Simulation summary

We ran r²SCAN on monoclinic Pd3AgHg3 (#12) (remark: doubtful: the cell and its end members may not have kept one structure) and found that its formation energy referenced to the Immm phases of Pd3Ag4 and Pd3Hg4 is -38.84 meV atom⁻¹.